First-principles data

compound & space group & system & theory & remark & result \\
\hline
Mn3Sn2 & - & (10-11) film, about 9 Å thick, with Ga for the outermost Sn & PBEsol & doubtful & net spin moment 0.43 Bohr magnetons per atom \\
ZnAl2SnO6 & R3 & neutral O vacancy (site 1 of 2), 40-atom cell & DSH & - & theoretical widest gap in the density of states around E$_{F}$ 4.037 eV; theoretical energy gap between occupied and unoccupied states 4.037 eV \\
CdHg$_{3}$S$_{2}$Te$_{2}$ & Amm2 & neutral antisite S on the Te sublattice ($\mathrm{S_{Te}}$) (next to 4 Hg), 32-atom simulation cell & HSE06 & - & theoretical energy gap between occupied and unoccupied states 0.181 eV \\
Na2LiIrCl6 & R3 & neutral Cl vacancy (site 1 of 2), 40-atom cell & r2SCAN & - & average nearest-neighbor outward relaxation at the defect site 0.080 Å; maximum host-atom displacement 0.311 Å \\
Ti$_{5}$Cr$_{3}$N$_{8}$ & P4mm & - & LDA & doubtful: it includes the strain energy of another functional's geometry & formation energy per atom -1.61 eV atom⁻¹ \\
HfWSi$_{2}$C$_{4}$ & P3m1 & C-site N ($\mathrm{N_{C}}$) (next to 4 Si), site fraction 1/16 & HSE06 & doubtful: it includes the strain energy of another functional's geometry & substitutional energy -1.15 eV \\
PbCdSn$_{2}$Te$_{3}$Se & Pmmm & - & PBEsol & - & cell volume per atom 29.5 Å^3/atom \\
CoNi$_{3}$Cu$_{2}$ & Pmn2$_{1}$ & - & r2SCAN & - & net spin moment 0.62 Bohr magnetons per atom \\
SnSi$_{4}$ & Cm & - & HSE06 & - & theoretical widest gap in the density of states around E$_{F}$ 0.546 eV; theoretical energy gap between occupied and unoccupied states 0.546 eV \\
SnSSe & P6$_{3}$mc & S-site Cl ($\mathrm{Cl_{S}}$), site fraction 1/8 & rVV10 & - & substitutional energy -0.76 eV \\
K3ZrNb2O9 & P-3m1 & Sb substituting for Nb, 1 in 6 & r2SCAN & - & substitutional energy 4.83 eV \\
BaPt2As2 & I4/mmm & neutral H interstitial, 25-atom cell, from the pure elements & r2SCAN & - & defect formation enthalpy ΔH$_{f}$ -0.24 eV \\